{"formula": "orthorhombic Nd2US5", "sg": "Pnma", "xc": "r²SCAN shifted to the HSE06 gap", "long-wavelength index of refraction": 2.69, "high-frequency dielectric constant ε∞": 7.22, "589 nm refractive index": 2.95, "Δn (long-wavelength limit)": 0.147, "birefringence Δn at 589 nm": 0.121, "photon energy hν at the 1 per micron onset of direct absorption [eV]": 1.71}
{"formula": "tetragonal Ba2CdZnAs2F2", "sg": "P-4m2", "xc": "r2SCAN", "energy separation between the two highest valence bands [eV]": 0.00}
{"formula": "orthorhombic TaNbNi", "sg": "Ima2", "xc": "r2SCAN", "unscreened plasma frequency [eV]": 3.80, "vF,rms [×10⁵ m/s]": 2.93, "λ × ρ0 [×10⁻¹⁶ Ω m²]": 10.6, "ωp,min [eV]": 3.48, "largest principal value of ωp [eV]": 4.30, "resistivity–mean free path product along the best axis [×10⁻¹⁶ Ω m²]": 8.67}
{"formula": "hexagonal NbNiCu", "sg": "P-6m2", "xc": "r2SCAN", "interband imaginary permittivity ε″ at 0.5 eV": 32, "interband imaginary permittivity ε″ at 0.75 eV": 22, "interband imaginary permittivity ε″ at 1 eV": 21, "interband imaginary permittivity ε″ at 1.25 eV": 31, "interband imaginary permittivity ε″ at 1.5 eV": 35, "interband imaginary permittivity ε″ at 2 eV": 26}
{"formula": "tetragonal ZrTiCuAu", "sg": "P4mm", "xc": "r2SCAN", "remark": "metallic, and in good metals electrons carry most of the heat", "B/G": 2.27, "speed of sound (longitudinal) [km/s]": 4.67, "transverse elastic wave velocity vt [km/s]": 2.46, "average elastic wave velocity vm [km/s]": 2.75, "Debye temperature (ΘD) [K]": 318, "minimum lattice thermal conductivity κ_min [W/m-K]": 0.80}
{"formula": "tetragonal CeNi2Ge2", "sg": "I4/mmm", "xc": "r2SCAN", "per-atom electron population of the occupied Ge(4s) states": 1.4, "centre of gravity of the occupied Ge 4s states with respect to the Fermi energy [eV]": -9.13, "per-atom electron population of the occupied Ge(4p) states": 3.0, "centre of gravity of the occupied Ge 4p states with respect to the Fermi energy [eV]": -3.27}
{"formula": "monoclinic La3Cu4Al2", "sg": "C2/m", "xc": "r2SCAN", "optical absorption per unit volume of a small spherical particle in water between 400 and 700 nm [μm²/μm³]": 23, "optical absorption per unit volume of a small spherical particle in water between 700 and 1350 nm [μm²/μm³]": 4.4}
{"formula": "rhombohedral Rb2ICl", "sg": "R-3m", "xc": "r²SCAN+rVV10", "first-neighbor distance r(Rb–Cl) [Å]": 3.32, "first-neighbor distance r(Rb–I) [Å]": 3.60}
{"formula": "monoclinic Co3(N2H4)2(N3)6", "sg": "P21/c", "xc": "r2SCAN", "opposite-spin valence band edge below the VBM [eV]": 0.10, "opposite-spin conduction band edge above the CBM [eV]": 2.09}
{"formula": "orthorhombic Y2RhIrAl4", "sg": "Amm2", "xc": "r2SCAN", "N(EF) [per eV per atom]": 0.61}
{"formula": "monoclinic PdRhTe", "sg": "P21/m", "xc": "HSE06", "calculated energy band gap [eV]": 0.00}
{"formula": "monoclinic Yb4YO(BO3)3", "sg": "Cm", "xc": "r2SCAN", "mean atomic volume [Å³ per atom]": 12.5}
{"formula": "rhombohedral Sc5SeS4", "sg": "R-3m", "xc": "r2SCAN", "average QTAIM atomic volume of Sc [Å^3]": 10.9, "average QTAIM atomic volume of Se [Å^3]": 28.3, "average QTAIM atomic volume of S [Å^3]": 24.8}
{"formula": "orthorhombic SrNi6P2", "sg": "Cmmm", "xc": "r2SCAN", "mean atomic volume [Å³ per atom]": 14.0}
{"formula": "Ba2Cu3As4", "sg": "Ibam", "xc": "r2SCAN", "enthalpy of formation [eV per atom]": -0.69}
{"formula": "tetragonal Ta4FeGe3", "sg": "I4/mcm", "xc": "r2SCAN", "zz component of the Ta electric-field-gradient tensor in its principal axis system [×10²¹ V/m²]": 11.9, "η of the EFG at Ta": 0.41, "modulus of the tantalum nuclear quadrupole coupling e²Qq/h [MHz]": 915, "highest pure quadrupole resonance frequency of tantalum [MHz]": 193, "zz component of the Fe electric-field-gradient tensor in its principal axis system [×10²¹ V/m²]": -5.29, "η of the EFG at Fe": 0.00}